First-principles data

We ran one-shot HSE06 on r²SCAN+rVV10 orbitals and geometries on a Wulff-shaped particle of zinc blende (F-43m) ZnO (μ_H2O − E_H2O(gas) = -1.5 eV at 0 K, bulk plus surface energy terms only) (remark: the same calculation in r2SCAN+rVV10 missed its lab check) and found that its equivalent sphere diameter below which it is more stable than the wurtzite (P63mc) phase (at that phase's density) is 3.1 nm.
We ran r²SCAN+rVV10 on (0001)-oriented wurtzite-type ZnO between Mo-terminated MoN(0001) electrodes at zero bias (8 cation planes thick, NiAs-type MoN strained to fit the film, single domain, planes counted from the interface that the polarization points away from) (remark: not checked against measurements; an interface reacted) and found that its polar cation–anion off-centring along the film normal in cation layer 7 is 0.55 Å and its polar cation–anion off-centring along the film normal in cation layer 8 is 0.54 Å.
We ran HSE06 on the Ti_Hf–Sc_Hf pair in monoclinic hafnium oxide (charge 0, spin 1/2, about C1 symmetry, nucleus: Hf with 7 O at 2.05 to 2.23 Å, 2.23 Å from the atom with the most spin) (remark: a lower, rearranged state exists; the isotropic part lacks core polarization) and found that its ¹⁷⁷Hf HFC principal value Aii (lowest in magnitude) is -15.1 MHz, its intermediate-magnitude principal value of the ¹⁷⁷Hf hyperfine tensor is -15.9 MHz and its ¹⁷⁷Hf principal hyperfine coupling constant (largest in magnitude) is -17.4 MHz.
When an Al vacancy with added 2 H near the interface of amorphous Al2O3 on amorphous InGaZnO4 (1.8 Å into the amorphous Al2O3 from interface 1) is calculated with HSE06 (remark: one site in one model; not checked against measurements), the binding energy relative to 2 separated H interstitials 5.2 Å deep in amorphous Al2O3 (positive for binding), with the Fermi level at the a-InGaZnO4 VBM is 0.72 eV.